Simulation summary

According to r2SCAN meta-GGA, Ta8NbV5 (space group Pm) has a near-Fermi-level density of states (DOS, window half-width ≈ 0.4 eV) of 1.427 states/eV per atom.
At the DFT (PBEsol) level, CaPt3CuB (calcium platinum copper boride) (space group No. 191) shows a near-Fermi-level density of states (DOS, window half-width ≈ 0.4 eV) of 0.267 states/eV per atom.
According to r2SCAN+D3(BJ), In3B3N4P2 (space group Amm2) (on the lattice of In3B3N4As2) has a near-Fermi-level density of states (DOS, window half-width ≈ 0.4 eV) of 0.192 states/eV per atom.
According to HSE06 hybrid DFT, Mn7Fe2O6 (manganese iron oxide) (space group No. 12) (constrained to the Mn7Ga2O6 lattice) has a near-Fermi-level density of states (DOS, window half-width ≈ 0.4 eV) of 0.139 states/eV per atom, a spin polarization around the Fermi energy of 15.14 % and a maximum atom-resolved spin moment of 4.277 μ_B.
At the optPBE-vdW level, Yb3InN2 (ytterbium indium nitride) (space group No. 194) shows a near-Fermi-level density of states (DOS, window half-width ≈ 0.4 eV) of 1.052 states/eV per atom.
At the rSCAN level, SnTe2 (tin ditelluride) (space group No. 227) shows a near-Fermi-level density of states (DOS, window half-width ≈ 0.4 eV) of 0.574 states/eV per atom.
At the rev-vdW-DF2 level, Hf3VS8 (hafnium vanadium sulfide) (space group No. 166) shows a near-Fermi-level density of states (DOS, window half-width ≈ 0.4 eV) of 0.333 states/eV per atom, a spin polarization around the Fermi energy of 76.29 % and a maximum atom-resolved spin moment of 1.011 μ_B.
According to r2SCAN+D3(BJ)-ATM, Ba4BiO6 (barium bismuth oxide) (space group No. 167) ((10-10) plane strained biaxially by -2.4%) has a near-Fermi-level density of states (DOS, window half-width ≈ 0.4 eV) of 0.235 states/eV per atom.
At the DFT-LDA level, Cu2PbSeS2 (space group No. 9) (constrained to the Cu2GeSeS2 lattice) shows a near-Fermi-level density of states (DOS, window half-width ≈ 0.4 eV) of 0.398 states/eV per atom.
At the HSE06 hybrid DFT level, UPd2Ga2 intermetallic (space group No. 139) shows a near-Fermi-level density of states (DOS, window half-width ≈ 0.4 eV) of 0.412 states/eV per atom and a maximum atom-resolved spin moment of 2.829 μ_B.
According to r2SCAN-L, YZn2AlGa intermetallic (space group No. 28) has a near-Fermi-level density of states (DOS, window half-width ≈ 0.4 eV) of 0.250 states/eV per atom.
According to HSE06 hybrid DFT, HfMo6P4 (hafnium molybdenum phosphide) (space group No. 187) (at 6 gigapascals) has a near-Fermi-level density of states (DOS, window half-width ≈ 0.4 eV) of 0.461 states/eV per atom.